First-principles data

Crystal  Case  Theory  Remark  Result
Si(100)-(2×1) surface with every surface dimer terminated by one Cl per atom  etch step (*Ge)2SiCl2 + Cl2(g) → (*Ge)SiCl3 + *GeCl (Cl2 breaking the Si-Ge back bond; once the site has reacted with 1 Cl2; Ge in place of two of the site's Si neighbours), 1.18 nm² cell  RPBE//r2SCAN+rVV10  not checked against measurements; includes the strain of a crowded layer  adsorption energy before reaction (negative if bound) 0.11 eV; E(product) − E(separated reactants) -1.37 eV
hydroxylated (101) surface of α-cristobalite SiO2, 4.9 OH nm⁻², all single silanols  reaction O-H* + SiHCl3 → O-SiHCl2* + HCl (first ligand exchange), 1.63 nm² cell  r2SCAN+rVV10  not checked against measurements  adsorption energy before reaction (negative if bound) -0.42 eV; overall reaction energy, from separated reactants to separated products -0.40 eV; energy change from separated reactants to products still adsorbed on the surface -0.81 eV; desorption energy of the gaseous product 0.41 eV